Compound, Space group, Functional, Result
TlTbIn₂Cl₆ (thallium terbium indium chloride), #146, r²SCAN+rVV10, m_e* 1.10 m0
ZnSiO3, Pbca, r2SCAN, stiffness coefficient c11 175 GPa; stiffness coefficient c12 20.2 GPa; stiffness coefficient c13 27.7 GPa; stiffness coefficient c22 151 GPa; stiffness coefficient c23 41.4 GPa; stiffness coefficient c33 94.8 GPa